Computed values

Q: What does RPBE give for rhombohedral Hf1 Mg2 O6 Si1 in R3 (remark: doubtful)?
A: The directionally averaged hole effective mass (harmonic mean) is 3.051 m_e.

Task: estimate the DFT-PBE result for monoclinic O6 Si2 Ti1 in C2.
Answer: directionally averaged hole effective mass (harmonic mean) 2.671 m_e

Q: What does DFT-PBE give for rhombohedral Fe2 O6 Pb1 Zr1 in R3 (-1% [0001] uniaxial strain) (remark: doubtful)?
A: The directionally averaged hole effective mass (harmonic mean) is 1.645 m_e.

Task: estimate the WC result for trigonal Pb3 S2 Se1 in P-3m1 (remark: doubtful).
Answer: directionally averaged hole effective mass (harmonic mean) 0.107 m_e

Task: estimate the GLLB-SC result for Ga3AlN4 in P3m1 (+1% biaxial strain in the (0001) plane, other dimensions held).
Answer: directionally averaged hole effective mass (harmonic mean) 0.526 m_e

Task: estimate the PBE+D3(BJ) result for trigonal ordered In0.5Al0.5N in P3m1 (+3% strain along [0001], no Poisson relaxation).
Answer: directionally averaged hole effective mass (harmonic mean) 0.299 m_e, energy relative to the unstrained structure 10.81 meV per atom and uniaxial stress (tension positive) 8.967 GPa

Q: What does GLLB-SC give for orthorhombic ordered Sn0.5Ge0.5Se0.5Te0.5 in Pmn21 (-0.75% [100] uniaxial strain)?
A: The directionally averaged hole effective mass (harmonic mean) is 0.209 m_e.

Task: estimate the RPBE result for Al6Sb5As in Pm.
Answer: directionally averaged hole effective mass (harmonic mean) 0.192 m_e